transition-state theory on HSE06-D3(BJ)//r²SCAN+rVV10 with a ωB97M-V cluster correction predicts that the reaction F* + H* → HF(g) (recombinative desorption) at the two atoms of one dimer (Si-F and Si-H) on otherwise chlorine-covered, 2×1-reconstructed (001) surface of silicon (simulation box cross-sectional area: 2.36 nm2) (remark: r2SCAN+rVV10 missed its lab check on barriers; the products lie above the transition state; the saddle may be that of another motion) has a log10 of the rate constant of crossing the barrier in s⁻¹ (400 °C) of -7.1, a log10 of the rate constant of crossing the barrier in s⁻¹ (600 °C) of -2.2, a log10 of the rate constant of crossing the barrier in s⁻¹ (800 °C) of 0.9 and a log10 of the rate constant of crossing the barrier in s⁻¹ (1000 °C) of 3.1.
transition-state theory on r²SCAN+rVV10 predicts that the reaction O-H* + ZrCp(NMe2)3 → O-Zr(NMe2)3* + CpH (first ligand exchange) on OH-terminated α-cristobalite SiO2(101) with 4.9 OH nm⁻² as single silanols (simulation box cross-sectional area: 1.63 nm2) (remark: this method missed its lab check on barriers; a barrierless path may exist; a higher saddle may lie on the way) has a log10 of the rate constant of crossing the barrier in s⁻¹ (from the adsorbed state, 100 °C) of 3.7, a log10 of the rate constant of crossing the barrier in s⁻¹ (from the adsorbed state, 200 °C) of 5.7, a log10 of the rate constant of crossing the barrier in s⁻¹ (from the adsorbed state, 300 °C) of 7.1 and a log10 of the rate constant of crossing the barrier in s⁻¹ (from the adsorbed state, 400 °C) of 8.1.
transition-state theory on r²SCAN+rVV10 predicts that the etch step (*Ge)2(*GeBr)GeBr + H2O(g) + H2O(g) → (*Ge)2(*GeBr)Ge(OH) + HBr(g) + H2O(g) (H2O replacing Br, with a second H2O as the proton's relay) on (2×1) Ge(100) with one bromine atom chemisorbed on each atom of the surface dimers (simulation box with 1.28 nm² in-plane area) (remark: this method missed its lab check on barriers; the products lie above the transition state; the saddle may be that of another motion) has a log10 of the rate constant of crossing the barrier in s⁻¹ (from the adsorbed state, 25 °C) of -5.6, a log10 of the rate constant of crossing the barrier in s⁻¹ (from the adsorbed state, 250 °C) of 1.5 and a log10 of the rate constant of crossing the barrier in s⁻¹ (from the adsorbed state, 600 °C) of 5.2.
transition-state theory on HSE06-D3(BJ)//r²SCAN+rVV10 with a ωB97M-V cluster correction predicts that the etch step (*N)2SiF2 + HF(g) + HF(g) → (*N)SiF3 + *NH + HF(g) (HF breaking the Si-N back bond, with a second HF as the proton's relay; once the site has reacted with 1 HF) on a-Si3N4 (NH2 areal density = 4.3 nm⁻², NH areal density = 4.3 nm⁻²) (reacting Si: initial d(Si-F) = 1.59, 1.61 Å, d(Si-N) = 1.73, 1.75 Å, 1.73 Å bond broken, 1.16 nm² supercell) (remark: r2SCAN+rVV10 missed its lab check on barriers; a higher saddle may lie on the way; a proton is already shared or passed in the adsorbed state; its edge-sharing tetrahedra may be unusually reactive; one patch of a glass that a learned potential made; one site of one small amorphous model; the surface is metastable, as it has a lower form) has a log10 of the rate constant of crossing the barrier in s⁻¹ (from the adsorbed state, 25 °C) of -14.1, a log10 of the rate constant of crossing the barrier in s⁻¹ (from the adsorbed state, 250 °C) of -2.6 and a log10 of the rate constant of crossing the barrier in s⁻¹ (from the adsorbed state, 600 °C) of 3.4.
transition-state theory on RPBE//r²SCAN+rVV10 predicts that the reaction O-H* + O-Ti(OiPr)3* → (O)2Ti(OiPr)2* + iPrOH (later ligand exchange; following O-H* + Ti(OiPr)4 → O-Ti(OiPr)3* + iPrOH; the grafted Ti is bonded to two O and one OH of the surface) on hydroxylated m-HfO2(001) with 7.6 bridging OH per nm² (simulation box cross-sectional area: 1.06 nm2) (remark: r2SCAN+rVV10 missed its lab check on barriers) has a log10 of the rate constant of crossing the barrier in s⁻¹ (100 °C) of 1.6, a log10 of the rate constant of crossing the barrier in s⁻¹ (200 °C) of 4.0, a log10 of the rate constant of crossing the barrier in s⁻¹ (300 °C) of 5.6 and a log10 of the rate constant of crossing the barrier in s⁻¹ (400 °C) of 6.7.
transition-state theory on r²SCAN+rVV10 gives the reaction C2H5* + H* → C2H6(g) (recombinative desorption) at two top atoms that face each other across a trough (In-C2H5 and P-H) on otherwise clean InP(110) (1.47 nm² cell) (remark: this method missed its lab check on barriers) a log10 of the rate constant of crossing the barrier in s⁻¹ (400 °C) of 5.7, a log10 of the rate constant of crossing the barrier in s⁻¹ (550 °C) of 7.0 and a log10 of the rate constant of crossing the barrier in s⁻¹ (700 °C) of 7.9.
transition-state theory on HSE06-D3(BJ)//r²SCAN+rVV10 gives the reaction C(CH3)3* → H* + CH2C(CH3)2(g) (β-hydride elimination; the group's β H atom goes to the As atom that bore the alkyl) at two atoms of one trimer (As-C(CH3)3 and bare As) on otherwise clean GaAs(111)B-2×2 (slab model with a 1.66 nm² lateral cell) (remark: not checked against measurements; other bonds change too) a log10 of the rate constant of crossing the barrier in s⁻¹ (from the start of the path, 400 °C) of 5.0, a log10 of the rate constant of crossing the barrier in s⁻¹ (from the start of the path, 550 °C) of 6.8 and a log10 of the rate constant of crossing the barrier in s⁻¹ (from the start of the path, 700 °C) of 8.0.
transition-state theory on HSE06-D3(BJ)//r²SCAN+rVV10 gives the reaction AsH2C(CH3)3(g) → AsHC(CH3)3* + H* (dissociative adsorption; AsHC(CH3)3 goes to the Ga atom and H to the P atom) at two bonded surface atoms (bare Ga and bare P) on clean GaP(110) (1.25 nm² cell) (remark: r2SCAN+rVV10 missed its lab check on barriers) a log10 of the rate constant of crossing the barrier in s⁻¹ (from the adsorbed state, 400 °C) of 4.8, a log10 of the rate constant of crossing the barrier in s⁻¹ (from the adsorbed state, 550 °C) of 6.3 and a log10 of the rate constant of crossing the barrier in s⁻¹ (from the adsorbed state, 700 °C) of 7.4.
transition-state theory on rev-vdW-DF2//r²SCAN+rVV10 predicts that the reaction AsH* → As* + H* (decomposition of an adsorbed fragment; the group's H moves to a surface Si atom that is two bonds from its site) bridging the two atoms of one dimer (Si and Si) on otherwise clean Si0.5Ge0.5(001)-2×1, strained to the lattice of Si (−2.0%) (2.36 nm² cell) (remark: r2SCAN+rVV10 missed its lab check on barriers; one random arrangement of the alloy) has a log10 of the rate constant of crossing the barrier in s⁻¹ (400 °C) of 9.1, a log10 of the rate constant of crossing the barrier in s⁻¹ (600 °C) of 10.0, a log10 of the rate constant of crossing the barrier in s⁻¹ (800 °C) of 10.5 and a log10 of the rate constant of crossing the barrier in s⁻¹ (1000 °C) of 10.9.
transition-state theory on rev-vdW-DF2//r²SCAN+rVV10 gives the etch step *RuO3 + *F → RuO3F(g) (the Ru is an adatom, and takes F from the terrace) on Ru(10-10) with a terrace F density of 4.4 per nm² (periodic surface cell, 0.92 nm² in area) (remark: not checked against measurements; its electronic state is in doubt; r2SCAN+rVV10's magnetism here may be an artefact; the products lie above the transition state; the saddle may be that of another motion) a log10 of the rate constant of crossing the barrier in s⁻¹ (25 °C) of 9.6, a log10 of the rate constant of crossing the barrier in s⁻¹ (250 °C) of 10.9 and a log10 of the rate constant of crossing the barrier in s⁻¹ (600 °C) of 11.6.
transition-state theory on RPBE//r²SCAN+rVV10 predicts that the reaction Bi (second layer) + Ge (top layer) → Bi (top layer) + Ge (second layer) (direct exchange between the top two layers; the two bonded atoms swap places directly, with no adatom or vacancy to help) on clean (001) surface of germanium with 2×1 periodicity (slab model with a 2.56 nm² lateral cell) (remark: not checked against measurements; its electronic state is in doubt; may be too high, as neighbouring dimers tilt alike at a saddle) has a log10 of the rate constant of crossing the barrier in s⁻¹ (300 °C) of 7.7, a log10 of the rate constant of crossing the barrier in s⁻¹ (400 °C) of 8.5 and a log10 of the rate constant of crossing the barrier in s⁻¹ (500 °C) of 9.1.
transition-state theory on HSE06-D3(BJ)//r²SCAN+rVV10 gives the reaction O-SiH2(NEt2)* + H2O → O-SiH2(OH)* + HNEt2 (co-reactant's ligand exchange; following O-H* + SiH2(NEt2)2 → O-SiH2(NEt2)* + HNEt2; the grafted Si is bonded to one O of the surface) on hydroxylated α-Al2O3 (0001) with a bridging OH density of 15.3 nm⁻² (simulation box cross-sectional area: 1.37 nm2) (remark: r2SCAN+rVV10 missed its lab check on barriers; a higher saddle may lie on the way) a log10 of the rate constant of crossing the barrier in s⁻¹ (from the adsorbed state, 300 °C) of -3.8 and a log10 of the rate constant of crossing the barrier in s⁻¹ (from the adsorbed state, 400 °C) of -1.5.
transition-state theory on HSE06-D3(BJ)//r²SCAN+rVV10 predicts that the reaction CH3* + H* → CH4(g) (recombinative desorption) at the two atoms of one dimer (Ge-CH3 and Sn-H) on 2×1-reconstructed Ge(001), otherwise H-terminated (slab model with a 2.56 nm² lateral cell) (remark: r2SCAN+rVV10 missed its lab check on barriers; the surface rearranged as it relaxed) has a log10 of the rate constant of crossing the barrier in s⁻¹ (300 °C) of -4.7, a log10 of the rate constant of crossing the barrier in s⁻¹ (400 °C) of -2.0 and a log10 of the rate constant of crossing the barrier in s⁻¹ (500 °C) of 0.0.
transition-state theory on HSE06-D3(BJ)//r²SCAN+rVV10 predicts that the reaction SiH3(NiPr2) → SiH3* + NiPr2* (dissociative adsorption) on bare TiO2(110) (rutile) (slab model with a 1.15 nm² lateral cell) (remark: r2SCAN+rVV10 missed its lab check on barriers; sensitive to the slab's thickness) has a log10 of the rate constant of crossing the barrier in s⁻¹ (from the adsorbed state, 100 °C) of -0.5, a log10 of the rate constant of crossing the barrier in s⁻¹ (from the adsorbed state, 200 °C) of 2.3, a log10 of the rate constant of crossing the barrier in s⁻¹ (from the adsorbed state, 300 °C) of 4.1 and a log10 of the rate constant of crossing the barrier in s⁻¹ (from the adsorbed state, 400 °C) of 5.4.
transition-state theory on r²SCAN+rVV10 gives the etch step *Zr + *OH + HF(g) + H2O(g) → *Zr-F + H2O(g) + H2O(g) (HF turning OH into H2O, with H2O as the proton's relay) on hydroxylated m-ZrO2(001) with 7.5 bridging OH per nm² (simulation box with 1.07 nm² in-plane area) (remark: not checked against measurements; the barrier may be largely the molecule's release from another site; the products lie above the transition state) a log10 of the rate constant of crossing the barrier in s⁻¹ (from the adsorbed state, 25 °C) of 4.8, a log10 of the rate constant of crossing the barrier in s⁻¹ (from the adsorbed state, 250 °C) of 8.4 and a log10 of the rate constant of crossing the barrier in s⁻¹ (from the adsorbed state, 600 °C) of 10.3.
transition-state theory on HSE06-D3(BJ)//r²SCAN+rVV10 predicts that the reaction O-H* + HfCp(NMe2)3 → O-Hf(C5H5)(NMe2)2* + HNMe2 (first ligand exchange) on amorphous InGaZnO4 with a surface OH density of 6.9 nm⁻² (simulation box cross-sectional area: 1.16 nm2) (remark: r2SCAN+rVV10 missed its lab check on barriers; a barrierless path may exist; a higher saddle may lie on the way; one patch of a glass that a learned potential made) has a log10 of the rate constant of crossing the barrier in s⁻¹ (from the adsorbed state, 100 °C) of -4.6, a log10 of the rate constant of crossing the barrier in s⁻¹ (from the adsorbed state, 200 °C) of -1.3, a log10 of the rate constant of crossing the barrier in s⁻¹ (from the adsorbed state, 300 °C) of 0.8 and a log10 of the rate constant of crossing the barrier in s⁻¹ (from the adsorbed state, 400 °C) of 2.3.